DFT results

* α-cristobalite SiO$_{2}$(101) with 4.9 Q³ silanols/nm², W atom (in Cl3HSW; bonded to 3 Cl and S, and to O of the surface) of the adsorbed product of the step O-WCl4* + H2S → O-WCl3(SH)* + HCl (earlier: WCl5 binds at O-H and loses Cl as HCl), adsorbed at an areal density of 0.61/nm²: r2SCAN+rVV10 (remark: the product may have lower forms) distance from W to its nearest bonded Cl neighbour 2.26 Å, maximum W–Cl bond length 2.39 Å, bond length d(W-S) 2.28 Å, adsorbate–surface W–O bond length 1.81 Å, height above the topmost non-hydrogen atom of the adsorbate-free surface 1.4 Å
* bare (111)-oriented copper surface, W atom (in Cl3W; bonded to 3 Cl, and to 4 Cu of the surface) of the adsorbed product of the step WCl4* → WCl3* + Cl* (earlier: WCl5 dissociates at its bond to Cl), adsorbed at an areal density of 1.14/nm²: r2SCAN+rVV10 (remark: the product may have lower forms) distance from W to its nearest bonded Cl neighbour 2.26 Å, maximum W–Cl bond length 2.27 Å, minimum W–Cu bond distance to the substrate 2.44 Å, distance from W to the farthest surface Cu atom bonded to it 3.00 Å, height above the topmost non-hydrogen atom of the adsorbate-free surface 2.2 Å